Calculated properties

LDA run on InGa2NAsP in Pm, Pm configuration, 67% heteroatomic pairs finished: theoretical Eg = 0.00 eV
HSE06 run on Ba2Sc2O5 in P4/mmm, at 3 gigapascals finished: theoretical Eg = 3.02 eV